DFT results

## B1 MgO, Ga_Mg–V_O complex, charge -1, atom: Mg with 5 O at 2.10 to 2.14 Å, 2.1 Å from the defect
r²SCAN ΔSCF results
remark: such values missed their lab check, which had only other elements; the frozen core may make Mg's shifts 10 to 20% too large
initial-state term of ΔEB(Mg 2p) (defective minus perfect crystal): -0.52 eV